{"compound": "spinel In2NiO4", "method": "PBEsol", "formation energy per atom [eV/atom]": -1.2}
{"compound": "tetragonal CCa6P2Te", "space_group": "No. 123", "method": "PBEsol", "formation energy per atom [eV/atom]": -0.4}
{"compound": "rhombohedral BiLi2NbO6", "space_group": "No. 146", "method": "PBEsol", "formation energy per atom [eV/atom]": -1.9}
{"compound": "KTiSSe", "space_group": "Pmm2", "method": "PBEsol", "remark": "doubtful: it includes the strain energy of another functional's geometry", "formation energy per atom [eV/atom]": -1.0}
{"compound": "trigonal Ge2Si", "space_group": "No. 156", "method": "PBE+SOC", "remark": "doubtful: it includes the strain energy of another functional's geometry", "formation energy per atom [eV/atom]": 0.0}
{"compound": "monoclinic Al3GaIn2N6", "space_group": "No. 8", "method": "PBE", "remark": "doubtful: it includes the strain energy of another functional's geometry", "formation energy per atom [eV/atom]": -0.6}
{"compound": "tetragonal BaMnSb2", "space_group": "No. 139", "method": "SCAN", "remark": "not the ground state; doubtful: it includes the strain energy of another functional's geometry", "formation energy per atom [eV/atom]": -0.7}
{"compound": "tetragonal CdMg4Se5", "space_group": "No. 119", "method": "PBE+D3(BJ)", "remark": "doubtful: it includes the strain energy of another functional's geometry", "formation energy per atom [eV/atom]": -1.0}
{"compound": "rock-salt zinc oxide", "space_group": "No. 225", "method": "PBE", "formation energy per atom [eV/atom]": -1.3, "expt.": "ZnO (zincite, P63mc): formation enthalpy -348.28 kJ/mol (298 K)"}
{"compound": "In5SbAs4", "space_group": "I-4m2", "method": "PBEsol", "formation energy per atom [eV/atom]": -0.2}
{"compound": "HfCoSi2", "space_group": "Pmmm", "method": "PBEsol", "formation energy per atom [eV/atom]": -0.5}
{"compound": "cubic Ni4TiW", "space_group": "No. 216", "method": "PBE", "formation energy per atom [eV/atom]": -0.1}
{"compound": "BaSrZr2O6", "space_group": "Cmmm", "method": "SCAN", "remark": "doubtful: it includes the strain energy of another functional's geometry", "formation energy per atom [eV/atom]": -3.7}
{"compound": "Bi3Sb3Se4Te5", "space_group": "Cm", "method": "PBE+D3(BJ)", "formation energy per atom [eV/atom]": -0.2}
{"compound": "rhombohedral AlGa2O6Sc", "space_group": "No. 146", "method": "SevenNet-l3i5 (machine-learned potential)", "formation energy per atom [eV/atom]": -2.5}
{"compound": "trigonal BaMg4P4Sr", "space_group": "No. 164", "method": "PBE", "formation energy per atom [eV/atom]": -1.0}